Calculated properties

Compound	Case	Method	Remark	Interaction potential at an internuclear distance of 0.2 Å [eV]	Interaction potential at an internuclear distance of 0.25 Å [eV]	Interaction potential at an internuclear distance of 0.3 Å [eV]	Interaction potential at an internuclear distance of 0.35 Å [eV]	Interaction potential at an internuclear distance of 0.4 Å [eV]	Interaction potential at an internuclear distance of 0.45 Å [eV]
neon–yttrium neutral-atom pair in isolation	lowest state found, referenced to the free atoms	scalar-relativistic Hartree-Fock	not checked against measurements	7495.3	4709.3	3083.4	2101.2	1489.1	1092.6